compound  system  theory  remark  result
TiBr4/a-SiO2 with 4.1 surface OH groups per nm²  undissociated, 0.69 molecules/nm²  HSE06-D3//r²SCAN+rVV10  the same calculation in r2SCAN+rVV10 missed its lab check; one small patch, and a learned potential made the glass; the surface is metastable, as it has a lower form  electronic adsorption energy ΔE_ads, exothermic negative -1.00 eV
Ru(EtCp)(dmpd) adsorbed on Ru(0001) precovered with 10.1 H per nm²  1.59 nm² cell, dmpd: 2,4-dimethylpentadienyl  rev-vdW-DF2  this method missed its lab check on clean surfaces; the search may have missed a lower arrangement of the layer  adsorbate binding energy (negative = attractive) -1.31 eV; coverage-induced change in adsorption energy from the clean surface (positive if weaker) 0.19 eV
RhF3/Rh(111) adsorption system  -  RPBE//rev-vdW-DF2  the same calculation in rev-vdW-DF2 missed its lab check; some starts fell apart, so it may be short-lived  adsorbate binding energy (negative = attractive) -2.51 eV; formation energy w.r.t. Rh(s) + HF(g) + H2(g) 1.72 eV
Co(CO)3(NO) adsorbed on hydroxylated α-Al2O3(0001), with 15.3 bridging OH per nm²  coverage 0.73 per nm², intact  ωB97M-V//r²SCAN+rVV10  not checked against measurements  electronic adsorption energy ΔE_ads, exothermic negative -0.53 eV
Ti(OiPr)4 adsorbed on Si0.5Ge0.5(100)-(2×1), with one H on each dimer atom  coverage 0.41 per nm², intact  RPBE-D3//r²SCAN+rVV10  not checked against measurements; one random arrangement of the alloy  electronic adsorption energy ΔE_ads, exothermic negative -0.76 eV
thiophene adsorbed on β-Si3N4(0001) with 6.0 NH2 and 6.0 NH per nm²  undissociated, 0.67 molecules/nm²  rev-vdW-DF2//r²SCAN+rVV10  not checked against measurements  electronic adsorption energy ΔE_ads, exothermic negative -0.34 eV
WCl5/a-HfO2 with 6.7 surface OH groups per nm²  undissociated, 0.84 molecules/nm²  r²SCAN+rVV10  not checked against measurements; one small patch, and a learned potential made the glass; a bond of the surface opens  electronic adsorption energy ΔE_ads, exothermic negative -3.00 eV
N2 on bare C54-phase TiSi2(001)  undissociated, 0.64 molecules/nm²  RPBE  not checked against measurements; may include a relaxation of the slab itself; the thin slab distorts; the surface is metastable, as it has a lower form; a bond of the surface opens  electronic adsorption energy ΔE_ads, exothermic negative 0.00 eV
SiF2 adsorbed on Si-terminated Mo3Si(110)  -  RPBE//rev-vdW-DF2  the same calculation in rev-vdW-DF2 missed its lab check  adsorbate binding energy (negative = attractive) -1.55 eV; formation energy relative to HF(g), SiH4(g) and H2(g) -2.44 eV
MoO2Cl2 adsorbed on 4H-SiC(0001), with one H on each top Si atom  coverage 1.02 per nm², intact  ωB97M-V//r²SCAN+rVV10  not checked against measurements  electronic adsorption energy ΔE_ads, exothermic negative -0.36 eV
H2O adsorbed on fluorinated β-Ga2O3(010), with 2.9 terminal F and 8.7 bridging F per nm²  coverage 0.73 per nm², intact  RPA@PBEsol//r²SCAN+rVV10  not checked against measurements; the surface is metastable, as it has a lower form  electronic adsorption energy ΔE_ads, exothermic negative -1.52 eV
pyridine on clean Cu(100)  undissociated, 0.99 molecules/nm²  rev-vdW-DF2  the same calculation in r2SCAN+rVV10 missed its lab check  electronic adsorption energy ΔE_ads, exothermic negative -0.79 eV